DFT results

Compound; Space group; System; Theory; Remark; Surface energy [J/m^2]
Fe3GaC; Pm-3m, #221; (01-12) slab; r²SCAN; -; 2.24
SbTeSe3; P-1; (101) surface; r2SCAN+rVV10; -; 0.21
La3Au3Bi4; I-43d, #220; (321) slab; r²SCAN; may be polar; 0.87
TlSeS; C2, #5; (31-1) slab; r2SCAN+rVV10; perhaps lowered by a distortion; 0.27
CaNbO4; P-1, #2; (001) slab; r²SCAN; -; 0.95
LaGaTeO6; P312; (20-21) surface; r²SCAN; may be polar; 1.28
CsLaSe2; R-3m; (0001) surface; r²SCAN; -; 0.37
Pd13Ge2; P-1, #2; (-211) slab; r2SCAN+rVV10; -; 1.84
CdBeSe2; I-42d, #122; (110) slab; r2SCAN+rVV10; -; 0.57
LaMg2Ni9; R-3m; (01-15) surface; r²SCAN; -; 1.78
FeSn2; P6222; (20-21) surface; r²SCAN; -; 0.67
ordered Zr0.5Ti0.5N; R-3m, #166; (10-14) slab; r²SCAN; -; 1.50
In2SiO5; I4_1/amd, #141; (001) slab; r²SCAN; -; 1.14
TiNb4Mo3; R-3m, #166; (0001) slab; GGA-PBEsol; -; 2.69
CrCo3As4; Pm, #6; (001) slab; r²SCAN; -; 1.15
AgFeCl5; C2/c, #15; (110) slab; r2SCAN+rVV10; perhaps lowered by a distortion; 0.22